4H-SiC (P63mc) with Mg on 6.25% of the C sites (3.0×10²¹ cm⁻³), periodic array of neutral dopants, site beside 4 Si (quasi-cubic), at the undoped r2SCAN lattice, site symmetry 1, no spin-orbit coupling; DFT-r2SCAN (remark: not checked against measurements; the structure may be peculiar to so small a cell; another form is close in energy, and other methods may prefer it); impurity potential seen by holes 0.60 eV from E<sub>V</sub> at a crystal momentum transfer of 1.18 Å⁻¹ (rms matrix element × V<sub>cell</sub>): 72 eV Å³
InAs (space group F-43m) doped with 2.8×10²⁰ cm⁻³ Ca occupying 1.56% of the In sublattice, periodically arranged neutral impurities, cell dimensions from r2SCAN+rVV10 for the undoped crystal, no spin-orbit interaction; DFT-r2SCAN (remark: not checked against measurements); impurity potential seen by holes 0.17 eV from E<sub>V</sub> at a crystal momentum transfer of 0.45 Å⁻¹ (rms matrix element × V<sub>cell</sub>): 29 eV Å³
4H-SiC (P63mc) with In on 0.781% of the C sites (3.8×10²⁰ cm⁻³), periodic array of neutral dopants, site beside 4 Si (hexagonal), at the undoped r2SCAN lattice, site symmetry 3m, no spin-orbit coupling; TASK on r2SCAN geometries (remark: not checked against measurements; another form is close in energy, and other methods may prefer it); impurity potential seen by holes 0.06 eV from E<sub>V</sub> at a crystal momentum transfer of 0.31 Å⁻¹ (rms matrix element × V<sub>cell</sub>): 77 eV Å³
Tl-doped 4H-SiC (P6₃mc, 1.56% of C sites substituted, 7.6×10²⁰ cm⁻³), periodic neutral impurity centers of 3m symmetry, hexagonal site with a first shell of 4 Si, pristine r2SCAN lattice vectors, non-SOC calculation; DFT-r2SCAN (remark: not checked against measurements; another form is close in energy, and other methods may prefer it); impurity potential seen by holes 0.14 eV from E<sub>V</sub> at a crystal momentum transfer of 0.59 Å⁻¹ (rms matrix element × V<sub>cell</sub>): 110 eV Å³
GaP (space group F-43m) doped with 7.7×10²⁰ cm⁻³ Ge occupying 3.12% of the P sublattice, periodically doped with neutral impurities, r2SCAN cell parameters from before doping, excluding SOC; LAK on r2SCAN geometries (remark: not checked against measurements); impurity potential seen by holes 0.27 eV from E<sub>V</sub> at a crystal momentum transfer of 0.58 Å⁻¹ (rms matrix element × V<sub>cell</sub>): 130 eV Å³
InAlP<sub>2</sub>:Be (P-4m2, [Be] = 6.8×10²⁰ cm⁻³, 6.25% of Al sites), long-range-ordered alloy, regularly spaced neutral dopants, constrained to the pristine r2SCAN cell, no SO coupling; TASK on r2SCAN geometries (remark: not checked against measurements); impurity potential seen by holes 0.19 eV from E<sub>V</sub> at a crystal momentum transfer of 0.55 Å⁻¹ (rms matrix element × V<sub>cell</sub>): 27 eV Å³
GaAlAs<sub>2</sub>:Mg (P-4m2, [Mg] = 3.4×10²⁰ cm⁻³, 3.12% of Al sites), long-range-ordered alloy, regularly spaced neutral dopants, constrained to the pristine r2SCAN cell, no SO coupling; LAK on r2SCAN geometries (remark: not checked against measurements); impurity potential seen by holes 0.17 eV from E<sub>V</sub> at a crystal momentum transfer of 0.48 Å⁻¹ (rms matrix element × V<sub>cell</sub>): 42 eV Å³
bulk ZnTe (F-43m) in which Sb substitutes for 6.25% of the Te (N_Sb = 1.1×10²¹ cm⁻³), periodically arranged neutral impurities, cell dimensions from r2SCAN+rVV10 for the undoped crystal, no spin-orbit interaction; HSE06 on r2SCAN geometries (remark: not checked against measurements); impurity potential seen by holes 0.23 eV from E<sub>V</sub> at a crystal momentum transfer of 0.73 Å⁻¹ (rms matrix element × V<sub>cell</sub>): 160 eV Å³
bulk ZnTe (F-43m) in which P substitutes for 6.25% of the Te (N_P = 1.1×10²¹ cm⁻³), periodically arranged neutral impurities, cell dimensions from r2SCAN+rVV10 for the undoped crystal, no spin-orbit interaction; LAK on r2SCAN geometries (remark: not checked against measurements); impurity potential seen by holes 0.23 eV from E<sub>V</sub> at a crystal momentum transfer of 0.73 Å⁻¹ (rms matrix element × V<sub>cell</sub>): 29 eV Å³
InSb (space group F-43m) doped with 9.0×10²⁰ cm⁻³ C occupying 6.25% of the Sb sublattice, periodically arranged neutral impurities, cell dimensions from r2SCAN+rVV10 for the undoped crystal, no spin-orbit interaction; HSE06 on r2SCAN geometries (remark: not checked against measurements; the doped cell's gap is inverted); impurity potential seen by holes 0.27 eV from E<sub>V</sub> at a crystal momentum transfer of 0.68 Å⁻¹ (rms matrix element × V<sub>cell</sub>): 100 eV Å³